Simulation summary

formula	space group	theory	result
Ba5Ag2F12	C2/m	DFT-r2SCAN	volume 19.9 Å3/atom
Cu2SiSeS2	Imm2	DFT-r2SCAN	principal EFG component V_zz at the Se site -27.7 ×10²¹ V/m²; quadrupole asymmetry parameter for selenium 0.63; principal EFG component V_zz at the S site 10.1 ×10²¹ V/m²; quadrupole asymmetry parameter for sulfur 0.10; absolute value of the nuclear quadrupole coupling constant of sulfur 17.0 MHz; highest-frequency S NQR line 8.49 MHz